* dehydrated amorphous SiO2 with strained, exposed Si sites and 1.4 free OH/nm², surface Si atom (bonded to 4 O, and to N of the adsorbate; 1.5 Å below the adsorbate-free surface's top heavy atom) beside intact adsorbed (3-aminopropyl)triethoxysilane, at a coverage of 0.69/nm²: r2SCAN+rVV10 (remark: one small patch, and a learned potential made the glass; the surface is metastable, as it has a lower form) shortest Si–O bond length 1.70 Å, longest Si–O bond 1.75 Å, surface–adsorbate Si–N bond length 1.89 Å